Ni4B3 (Pnma) was studied in r2SCAN meta-GGA, where its K0 equals 277 GPa.

Within DFT-LDA, La₃Rh₉SiB₅ (P6̄2m) is found to have a net spin moment of 0.0 μ_B/atom.

Tm₅Pb₃Ge (C2/m) was studied in isotropic Eliashberg theory in r2SCAN, where its r2SCAN superconducting transition temperature from isotropic Eliashberg theory equals 0.0 K.

1T-platinum disulphide was studied in r2SCAN+rVV10, where its net spin moment equals 0.0 μ_B/atom.